First-principles data

With DFT-HSE06, we obtain for Ge$_{9}$O$_{3}$N$_{10}$ (P6$_{3}$/m, no. 176) (temperature: 300) a BTE-predicted c-direction phonon thermal conductivity κ$_{ph}$ at 300 K in HSE06 of 59.40 W/(m·K).

Calculations on Ge5P6 (C2/m) (temperature: 300) with DFT-HSE06 yield a BTE-predicted c-direction phonon thermal conductivity κ$_{ph}$ at 300 K in HSE06 of 10.00 W/(m·K).

As measured, B2O3 (amorphous) has a thermal conductivity of 0.52 W/(m K) (298 K, hot-wire). With DFT-HSE06, we obtain for B2O3 (Pbcn) (temperature: 300, grain: 1000) a BTE-predicted c-direction phonon thermal conductivity κ$_{ph}$ at 300 K in HSE06 of 93.80 W/(m·K).

Calculations on BaLa$_{4}$Si$_{3}$O$_{13}$ (P6$_{3}$, no. 173) (temperature: 300) with DFT-HSE06 yield a BTE-predicted c-direction phonon thermal conductivity κ$_{ph}$ at 300 K in HSE06 of 1.48 W/(m·K).

Calculations on MgZn$_{3}$O$_{4}$ (P6$_{3}$mc, no. 186) (temperature: 300) with DFT-HSE06 yield a BTE-predicted c-direction phonon thermal conductivity κ$_{ph}$ at 300 K in HSE06 of 36.36 W/(m·K).

Calculations on W$_{2}$Si$_{3}$As$_{3}$SeS$_{3}$ (P-6, no. 174) (temperature: 300) with HSE06+D3 yield a BTE-predicted c-direction phonon thermal conductivity κ$_{ph}$ at 300 K in HSE06 of 2.91 W/(m·K).

Calculations on NaSi$_{2}$P$_{3}$ (Cmc2$_{1}$, no. 36) (temperature: 300) with DFT-HSE06 yield a BTE-predicted c-direction phonon thermal conductivity κ$_{ph}$ at 300 K in HSE06 of 4.73 W/(m·K).

Calculations on TmCuZnS$_{3}$ (R3m, no. 160) (temperature: 300) with DFT-HSE06 yield a BTE-predicted c-direction phonon thermal conductivity κ$_{ph}$ at 300 K in HSE06 of 3.26 W/(m·K).